Computed values

| compound | space group | functional | calculated band gap [eV] |
|---|---|---|---|
| SbSeS | Cm | rev-vdW-DF2 | 0.76 |